Computed values

- first intermediate in the aqueous cleavage of the Si-B bond of SiH2(OH)-BH3⁻ (a cluster model of boron-doped silicon) by F⁻ with NH4⁺, 3 further explicit waters, etchant at 1 mol/L, its parts already together, direct path with no adduct; at this point: with the bond whole: ωB97M-V/SMD//B3LYP-D4 Wiberg bond index of the Si–B bond to the leaving group 0.34, IAO charge on the central Si atom 1.24 e, IAO charge on the leaving B -0.34 e